Calculated properties

According to r2SCAN+rVV10, an AbA-BcB-CaC-AcA stacked WS$_{2}$ homostructure of 4 layers (stacking order: bottom → top, anions: uppercase) (remark: not checked against measurements) has a layer 1 character of the conduction-band minimum (bottom layer = 1) of 100 %, a layer 2 character of the conduction-band minimum (bottom layer = 1) of 0.00 %, a layer 3 character of the conduction-band minimum (bottom layer = 1) of 0.00 % and a layer 4 character of the conduction-band minimum (bottom layer = 1) of 0.00 %.

At the HSE06 on r2SCAN+rVV10 geometries level, a 4-layer stack of H-MoTe2 in AbA BcB CbC BaB stacking (stacking order: bottom → top, anions: uppercase) (remark: not checked against measurements) shows a layer 1 character of the conduction-band minimum (bottom layer = 1) of 19 %, a layer 2 character of the conduction-band minimum (bottom layer = 1) of 39 %, a layer 3 character of the conduction-band minimum (bottom layer = 1) of 34 % and a layer 4 character of the conduction-band minimum (bottom layer = 1) of 8 %.

According to r2SCAN+rVV10, 4L-WSe$_{2}$ in the AbA-BcB-AbA-BcB configuration (stacking order: bottom → top, anions: uppercase) (remark: not checked against measurements) has a layer 1 character of the conduction-band minimum (bottom layer = 1) of 15 %, a layer 2 character of the conduction-band minimum (bottom layer = 1) of 30 %, a layer 3 character of the conduction-band minimum (bottom layer = 1) of 41 % and a layer 4 character of the conduction-band minimum (bottom layer = 1) of 14 %.

According to HSE06 on r2SCAN+rVV10 geometries, a 4-layer stack of InSe in AbbA BccB CaaC AccA stacking (stacking order: bottom → top, anions: uppercase) (remark: not checked against measurements) has a layer 1 character of the conduction-band minimum (bottom layer = 1) of 18 %, a layer 2 character of the conduction-band minimum (bottom layer = 1) of 31 %, a layer 3 character of the conduction-band minimum (bottom layer = 1) of 32 % and a layer 4 character of the conduction-band minimum (bottom layer = 1) of 20 %.